DFT results

## clean α-Al2O3(0001), C atom (bonded to 3 H and N; one of 8 alike) of intact adsorbed Zr(NMe2)4, adsorbate coverage of 0.73 per nm²
r2SCAN ΔSCF on r2SCAN+rVV10 geometries results
remark: not checked against measurements
core-level C 1s binding-energy shift (relative to C bonded to 3 H and N in gaseous Zr(NMe2)4): -0.18 eV
initial-state part of the C 1s shift (relative to C bonded to 3 H and N in gaseous Zr(NMe2)4): 0.73 eV
final-state (screening) part of the C 1s shift (relative to C bonded to 3 H and N in gaseous Zr(NMe2)4): -0.91 eV

## amorphous HfO2 with a surface OH density of 6.7 nm⁻², C atom (bonded to 3 H and Si; one of 3 alike) of intact adsorbed trimethyl(pyrrolidino)silane, adsorbate coverage of 0.84 per nm²
r2SCAN ΔSCF on r2SCAN+rVV10 geometries results
remark: not checked against measurements; one small patch, and a learned potential made the glass
core-level C 1s binding-energy shift (relative to C bonded to 3 H and Si in gaseous SiMe3(NC4H8)): -0.55 eV
initial-state part of the C 1s shift (relative to C bonded to 3 H and Si in gaseous SiMe3(NC4H8)): 0.37 eV
final-state (screening) part of the C 1s shift (relative to C bonded to 3 H and Si in gaseous SiMe3(NC4H8)): -0.92 eV

## amorphous SiO2 with a surface OH density of 4.1 nm⁻², C atom (in C4H13N2Si; bonded to 3 H and N; one of 4 alike) of the adsorbed product of the step O-H* + SiH(NMe2)3 → O-SiH(NMe2)2* + HNMe2, adsorbate coverage of 0.69 per nm²
HSE06 ΔSCF on r2SCAN+rVV10 geometries results
remark: not checked against measurements; one small patch, and a learned potential made the glass; the surface is metastable, as it has a lower form; the product may have lower forms
core-level C 1s binding-energy shift (relative to C bonded to 3 H and N in gaseous SiH(NMe2)3): 0.20 eV

## OH/H-terminated Si(100)-(2×1) (one of each per dimer, all OH on the same side of the dimer row), C atom (in CH2O2; bonded to H and 2 O, and to Si of the surface) of reacted HCOOH (inserted into a surface Si-Si bond), adsorbate coverage of 0.85 per nm²
r2SCAN ΔSCF on r2SCAN+rVV10 geometries results
remark: not checked against measurements; other products may be lower
core-level C 1s binding-energy shift (relative to C bonded to H and 2 O in gaseous HCOOH): -4.11 eV
initial-state part of the C 1s shift (relative to C bonded to H and 2 O in gaseous HCOOH): -0.86 eV
final-state (screening) part of the C 1s shift (relative to C bonded to H and 2 O in gaseous HCOOH): -3.25 eV

## Ru(0001), with a quarter layer of O in hcp hollows (2×2), C atom (in C2H5; bonded to 3 H and C) of reacted GaEt3 (split into C4H10Ga (on Ru) and C2H5 (on Ru)), coverage 0.99 per nm²
PBEsol ΔSCF on r2SCAN+rVV10 geometries results
remark: not checked against measurements; other products may be lower
core-level C 1s binding-energy shift (relative to C bonded to 3 H and C in gaseous GaEt3, after adding the adsorbate-free surface's work function): -1.29 eV

## clean (0001) surface of β-Si3N4, C atom (bonded to 2 O and C, and to N of the surface) of intact adsorbed acetic acid, adsorbate coverage of 0.67 per nm²
HSE06 ΔSCF on r2SCAN+rVV10 geometries results
remark: not checked against measurements; the surface is metastable, as it has a lower form; at best metastable, as a reacted form is lower
core-level C 1s binding-energy shift (relative to C bonded to 2 O and C in gaseous AcOH): -0.74 eV

## H-terminated Si0.5Ge0.5(100)-(2×1) (one H per dimer atom), C atom (in C5H13AlO; bonded to H, O and 2 C) of reacted AlMe2(OiPr) (inserted into a surface Ge-Si bond), adsorbate coverage of 0.82 per nm²
HSE06 ΔSCF on r2SCAN+rVV10 geometries results
remark: not checked against measurements; one random arrangement of the alloy; other products may be lower; less sure, as electrons probably drifted into a level that the hole pulls down
core-level C 1s binding-energy shift (relative to C bonded to H, O and 2 C in gaseous AlMe2(OiPr)): -0.03 eV

## bare RuAl(110), C atom (bonded to 2 H, N and C; C-N 1.43 Å, C-C 1.51 Å) of intact adsorbed SiH3(NEt2), coverage 1.00 per nm²
PBEsol ΔSCF on r2SCAN+rVV10 geometries results
remark: not checked against measurements; at best metastable, as a reacted form is lower
core-level C 1s binding-energy shift (relative to C bonded to 2 H, N and C in gaseous SiH3(NEt2), after adding the adsorbate-free surface's work function): -1.27 eV

## clean Mo(110), C atom (bonded to 3 H and C) of intact adsorbed butanal, adsorbate coverage of 0.89 per nm²
PBEsol ΔSCF on r2SCAN+rVV10 geometries results
remark: not checked against measurements; the hole is probably overscreened in this small cell
core-level C 1s binding-energy shift (relative to C bonded to 3 H and C in gaseous butanal, after adding the adsorbate-free surface's work function): -1.04 eV

## 4H-SiC (space group P63mc), B on C's site next to a vacancy of C, 4H polytype, charge -1, on the C site with 4 Si at 1.89 Å, atom: C with 4 Si at 1.85 to 1.89 Å, 3.1 Å from the defect
r2SCAN ΔSCF results
remark: such values missed their lab check
core-level C 1s binding-energy shift (relative to the same site in the perfect crystal): -0.68 eV
core-level C 1s binding-energy shift (relative to the mean over C's sites in the perfect crystal): -0.70 eV
initial-state part of the C 1s shift (relative to the same site in the perfect crystal): -0.60 eV
final-state (screening) part of the C 1s shift (relative to the same site in the perfect crystal): -0.08 eV

## hydroxylated monoclinic ZrO2(-111) surface (4.5 bridging OH/nm²), C atom (in C2H7NOZr; bonded to 3 H and N; one of 2 alike) of the adsorbed product of the step (O)2Zr(NMe2)2* + H2O → (O)2Zr(NMe2)(OH)* + HNMe2 (earlier: Zr(NMe2)4 binds at O-H and loses NMe2 as HNMe2, then the grafted group loses NMe2 as HNMe2 to another O-H), adsorbate coverage of 0.75 per nm²
HSE06 ΔSCF on r2SCAN+rVV10 geometries results
remark: not checked against measurements; the product may have lower forms
core-level C 1s binding-energy shift (relative to C bonded to 3 H and N in gaseous Zr(NMe2)4): -1.29 eV

## (2×2) phase of fcc-site O on Ir(111) at 1/4 ML coverage, C atom (bonded to 3 C and Pt) of intact adsorbed Pt(MeCp)Me3, adsorbate coverage of 0.98 per nm²
RPBE ΔSCF on r2SCAN+rVV10 geometries results
remark: not checked against measurements
core-level C 1s binding-energy shift (relative to C bonded to 3 C and Pt in gaseous Pt(MeCp)Me3, after adding the adsorbate-free surface's work function): -0.24 eV

## hydroxylated wurtzite ZnO(0001), with 5.6 bridging OH per nm², C atom (in C6H6N; bonded to N and 2 C) of the adsorbed product of the step OH* + aniline → NHPh* + H2O, coverage 0.92 per nm²
PBEsol ΔSCF on r2SCAN+rVV10 geometries results
remark: not checked against measurements; the slab has an unscreened polarization field; the product may have lower forms
core-level C 1s binding-energy shift (relative to C bonded to N and 2 C in gaseous aniline): -2.58 eV

## amorphous InGaZnO4 with a surface OH density of 6.9 nm⁻², C atom (in C10H14InO4; bonded to O and 2 C; one of 4 alike) of the adsorbed product of the step O-H* + In(acac)3 → O-In(acac)2* + Hacac, adsorbate coverage of 0.86 per nm²
HSE06 ΔSCF on r2SCAN+rVV10 geometries results
remark: not checked against measurements; one small patch, and a learned potential made the glass; the surface is metastable, as it has a lower form; the product may have lower forms; less sure, as electrons probably drifted into a level that the hole pulls down
core-level C 1s binding-energy shift (relative to C bonded to O and 2 C in gaseous In(acac)3): -0.14 eV

## clean (010) face of orthorhombic NiSi (Pnma, shortest axis b), C atom (in CO; bonded to O, and to Ni of the surface) of reacted Ni(CO)4 (split into C3NiO3 (on Ni and Si) and CO (on Ni)), adsorbate coverage of 0.89 per nm²
r2SCAN ΔSCF on r2SCAN+rVV10 geometries results
remark: not checked against measurements; the thin slab distorts; the surface is metastable, as it has a lower form; other products may be lower
core-level C 1s binding-energy shift (relative to C bonded to O and Ni in gaseous Ni(CO)4, after adding the adsorbate-free surface's work function): -3.08 eV
initial-state part of the C 1s shift (relative to C bonded to O and Ni in gaseous Ni(CO)4, after adding the adsorbate-free surface's work function): -0.08 eV
final-state (screening) part of the C 1s shift (relative to C bonded to O and Ni in gaseous Ni(CO)4, after adding the adsorbate-free surface's work function): -3.00 eV

## bare CoSi2(111), ending in a Si-Co-Si trilayer, C atom (in C2H5; bonded to 3 H and C) of reacted ZnEt2 (split into C2H5Zn (on Co and Si) and C2H5 (on Si)), coverage 0.91 per nm²
RPBE ΔSCF on r2SCAN+rVV10 geometries results
remark: not checked against measurements; other products may be lower
core-level C 1s binding-energy shift (relative to C bonded to 3 H and C in gaseous ZnEt2, after adding the adsorbate-free surface's work function): -1.36 eV